Compound	Space group	System	Method	Result
NbCu2	I4/mmm	on the lattice of NbNi2	LDA	average DOS within approximately ±0.2 eV of the Fermi level 0.639 states/eV per atom; average Fermi velocity 3.829 10⁵ m/s
monoclinic MgAuAl4	C2/m, #12	-	TASK	average DOS within approximately ±0.2 eV of the Fermi level 0.312 states/eV per atom
anti-ReO3-type Na3N	-	-	HSE06	average DOS within approximately ±0.2 eV of the Fermi level 0.549 states/eV per atom; average Fermi velocity 1.261 10⁵ m/s
tetragonal TaIrRhZn	I-4m2, #119	-0.75% uniaxial strain along [001]	LDA	average DOS within approximately ±0.2 eV of the Fermi level 0.287 states/eV per atom; average Fermi velocity 7.151 10⁵ m/s; strain energy 0.386 meV/atom; uniaxial stress (tension positive) -1.335 GPa